Computed values

HSE06-D3(BJ)//r2SCAN+rVV10 predicts that the reaction O-In(NMe2)2* + H2O → O-In(NMe2)(OH)* + HNMe2 (co-reactant's ligand exchange; following O-H* + In(NMe2)3 → O-In(NMe2)2* + HNMe2; the grafted In is bonded to one O and one OH of the surface) on α-cristobalite SiO2(101) at a hydroxyl coverage of 4.9 nm⁻² (one OH per silanol Si) (cell area 1.63 nm²) (remark: the starting surface has a lower form) has a calculated electronic gap of the thin slab model with its surface states prior to the reaction step of 4.72 eV, a position of the slab's highest filled level on the vacuum scale prior to the reaction step of -6.25 eV, a lowest unoccupied energy level of the starting slab with respect to vacuum of -1.54 eV, a calculated electronic gap of the thin slab model with its surface states in the TS structure of 4.90 eV, a calculated energy gap of the reacted thin slab including surface states once any gaseous product has left of 4.95 eV and a highest occupied orbital energy E_HOMO of the reacted slab (vacuum level at zero, any gaseous product desorbed) of -6.90 eV.